First-principles data

Crystal	System	Method	Remark	Distance from the vacant site to Sn (the 3 nearest Sn) [Å]	Distance from the vacant site to O (the nearest O) [Å]
rutile tin(IV) oxide	oxygen monovacancy (V_O), defect charge of +2	DFT (PBEsol)	a lower structure may have been missed; this charge state may not be the stable one	2.29	2.49